First-principles data

- monoclinic HfO2 [P21/c], Nb on Hf's site next to interstitial H, charge -1, C1 symmetry, local vibrational mode: the 3rd highest of 3: PBEsol at r²SCAN's lattice ω_harm 938 cm^-1
- clean AlN(10-10), surface N atom (bonded to 4 Al; 0.1 Å below the adsorbate-free surface's top heavy atom) beside reacted TaCl5 (split into Cl4Ta (on Al and N) and Cl (on Al)), at a coverage of 1.08/nm²: r²SCAN ΔSCF on r²SCAN+rVV10 geometries (remark: its lab check passed, but had no case like this; other products may be lower) EB(N 1s) (adsorbate-free surface E_vac = 0, calibrated to one experimental line) 400.98 eV, binding energy offset of the nitrogen 1s photoemission peak from the substrate's own peak -0.13 eV, initial-state component of the N 1s binding energy shift with respect to the substrate line -0.25 eV, final-state (screening) contribution to the N 1s binding energy shift from the substrate line 0.12 eV
- third intermediate in the aqueous cleavage of the Ge-O bond of GeF3-OSi(OH)3 (a cluster model of a silicate of Ge) by F⁻, 3 further explicit waters, etchant at 1 mol/L, associative path; at this point: adduct: ωB97M-V/SMD//B3LYP-D4 Wiberg index of the scissile Ge–O bond to the leaving group 0.35, intrinsic atomic orbital (IAO) charge on the Ge center 1.84 e, net atomic charge of the leaving O from IAO population analysis -0.84 e
- Re at the Σ3 (112)[1-10] symmetric tilt grain boundary in fcc Cu, substituting for Cu 2.5 Å from the boundary plane, one solute atom per 0.63 nm²: r2SCAN (remark: this method missed its lab check) E_seg relative to a substitutional site in bulk Cu (negative if bound) 0.08 eV
- ordered Hf0.5Zr0.5O2 [No. 7], Hf-site Ta (Ta_Hf), polar orthorhombic phase, Hf and Zr in alternate (001) planes, charge -2, spin 1/2, about C1 symmetry, nucleus: Ta with 6 O at 2.06 to 2.36 Å, part of the defect and with the most spin: HSE06 (remark: transition-metal guests' couplings missed their lab check; this charge is never the stable one; much of the isotropic part may be the PAW potential's error; the PAW potential made test molecules' isotropic parts too large; the orbital term is left out, and may be large; the isotropic part lacks core polarization; in a test radical the isotropic part was over 25% off the all-electron value) tantalum-181 hyperfine A-tensor principal value closest to zero -109 MHz, intermediate-magnitude principal value of the ¹⁸¹Ta hyperfine coupling tensor -222 MHz, ¹⁸¹Ta hyperfine tensor principal value of largest magnitude -273 MHz
- reaction Mo(N(CH3)2)4* → Mo(CH3NCH2)(N(CH3)2)3* + H* on Mo(321) precovered with 3.0 N(CH3)2 per nm², cell cross-section 1.67 nm^2: rev-vdW-DF2 r(C···H) of the scissile bond in the transition structure 1.48 angstrom, TS imaginary mode frequency with a frozen slab (absolute value) 951 cm^-1, Bader charge on the adsorbate in the transition state (net) -1.20 e, E_ZPE(TS) − E_ZPE(IS) -0.16 eV
- the aqueous oxidation of the Si-Si bond of SiF-Si at a corner of a ten-atom cage cut from silicon and capped with H, as on a (111) face (a cluster model of silicon) by H2O2 with F⁻, 3 further explicit waters, etchant at 1 mol/L, its parts already together, multistep oxidation: PBE0-D3(BJ)/SMD//B3LYP-D4 (remark: this method missed its lab check) ΔG of the reactant complex vs. separated reactants (25 °C) 28.2 kJ/mol, first transition-state Gibbs energy referenced to infinitely separated reactants (silicon–oxygen bond formation and 2 hydrogen transfers, 25 °C) 69.0 kJ/mol, free energy ΔG of the reaction intermediate referenced to infinitely separated reactants (adduct, 25 °C) 33.9 kJ/mol, TS2 free energy relative to the sum of the isolated reactants (Si-O forms as Si-Si and O-O break with H transfer, T = 25 °C) 64.5 kJ/mol, ΔG(separated reactants → product complex) at 25 °C -456.3 kJ/mol
- the reaction SiI3CH3* → SiI2CH3* + I* on Si-terminated HfSi(210) (axes b < c < a): rev-vdW-DF2 (remark: this method missed its lab check; an adsorbate has partly split; it probably has a faster way to split; no saddle was found on the path; the top lies below the separated reactants or products) barrier along the proposed path, relative to the adsorbed reactant -0.04 eV
- amorphous indium gallium zinc oxide with an atomic ratio of In:Ga:Zn = 5:1:3, H atom (neighbours Zn at 1.63 Å (which has 3 O), Zn at 1.77 Å (4 O); nearest O at 2.71 and 2.71 Å) at an O vacancy holding one H (charge 0; as H on metal; the missing O was bonded to 2 In and 2 Zn; nearest metals Zn at 2.0 Å, In at 2.1 Å, In at 2.1 Å, Zn at 3.2 Å and Zn at 3.5 Å): LAK on r²SCAN geometries (remark: not checked against measurements; a learned potential made the glass; it may ionize in a larger cell; this form is never the stable one in HSE06) ¹H a_iso 65.1 MHz, smallest-magnitude principal value of the ¹H hyperfine tensor 62.7 MHz, ¹H A-tensor principal value (middle by absolute value) 63.2 MHz, ¹H hyperfine coupling tensor principal component (largest in magnitude) 69.2 MHz
- gas-phase ligand exchange Pt(MeCp)(CH3)3 + Al(C2H5)3 → Pt(C2H5)(MeCp)(CH3)2 + Al(C2H5)2(CH3): ωB97M-V//ωB97X-D3(BJ) κ_Eckart (highest TS, 100 °C) 1, κ_Eckart (highest TS, 200 °C) 1, κ_Eckart (highest TS, 300 °C) 1, κ_Eckart (highest TS, 400 °C) 1
- amorphous oxide of Ga and Zn in the atomic ratio 5:1, O atom (neighbours Ga at 1.81 Å (which has 4 O), Ga at 1.89 Å (5 O), Ga at 2.03 Å (5 O); 2.26 Å from the defect) at an O vacancy (charge +2; the missing O was bonded to 3 Ga; nearest metals Ga at 2.2 Å, Ga at 2.5 Å, Ga at 2.6 Å, Ga at 3.1 Å and Zn at 3.1 Å): LAK with a full core hole on r²SCAN geometries (remark: such values missed their lab check; a learned potential made the glass) O K-edge XAS onset shift vs. the same atom in the defect-free structure -0.32 eV, O K-edge NEXAFS centroid shift referenced to the same atom without the defect 0.16 eV
- adsorbate-free CoSi2(111) cut to expose an intact Si-Co-Si sandwich layer, C atom (bonded to H and 2 C; one of 4 alike) of intact adsorbed ZrCp(NMe2)3, at a coverage of 0.91/nm²: RPBE ΔSCF on r²SCAN+rVV10 geometries (remark: its lab check passed, but had no case like this; partly dissociated, with a bond stretched by over 18%; the hole is probably overscreened in this small cell; a charge-transfer final state, so the main line may lie higher) C 1s core-level binding energy relative to EF (calibrated against one experimental peak) 283.87 eV
- body-centered cubic tantalum, Ag–vacancy defect pair (Ag_Ta–V_Ta), at the global minimum of its migration energy profile: PBEsol (remark: this method missed its lab check) relaxation volume ΔV_rel -9.0 Å^3
- InN (indium nitride) [No. 186], wurtzite, uniaxial tension along [10-10], all other stress components relaxed: r2SCAN transverse strain ε⊥ orthogonal to [-12-10] and the load under an applied tensile strain of 1% -0.2 %, transverse strain ε⊥ orthogonal to [-12-10] and the load under an applied tensile strain of 2.5% -0.6 %, transverse strain ε⊥ orthogonal to [-12-10] and the load under an applied tensile strain of 5% -1.4 %, transverse strain ε⊥ orthogonal to [-12-10] and the load under an applied tensile strain of 7.5% -2.3 %, transverse strain ε⊥ orthogonal to [-12-10] and the load under an applied tensile strain of 10% -3.3 %, transverse strain ε⊥ orthogonal to [-12-10] and the load under an applied tensile strain of 12.5% -4.3 %
- single Ag adatom on θ-TaN(0001) where NH fills every position of the next N, unreacted with the surface: r²SCAN+rVV10 (remark: this method missed its lab check; the program warned about an electronic state; the slab's magnetism may be an artefact; an idealized termination) adatom binding energy Eb, free-atom reference (positive = bound) 0.62 eV
- Br-substituted H/4H-SiC(000-1) (one H atop each outermost C, 9.2 H per nm² replaced), removal of one surface atom as SiBr(g), 0.98 nm^2 surface supercell: rev-vdW-DF2//r²SCAN+rVV10 (remark: not checked against measurements; a rebuilt layer, which a real surface needn't reach; an upper bound; on the hexagonally stacked one of this polytype's two terraces) ΔE_removal at the most favorable site found, with any ligands drawn from the surface 4.56 eV